Simulation summary

crystal  space group  system  theory  lattice constant a [Å]  lattice constant c [Å]  density [g/cm³]  mean distance to the nearest neighbour [Å]  shortest distance from Ti to its first shell of neighbours [Å]  longest distance from Ti to its first shell of neighbours [Å]  expt.
intermetallic Ti2Sn  P63/mmc, No. 194  +3% equibiaxial strain in (0001)  DFT-r2SCAN  4.871  5.567  6.224  2.784  2.784  3.138  unstrained Ti2Sn (hP6, P63/mmc): a = 4.65 Å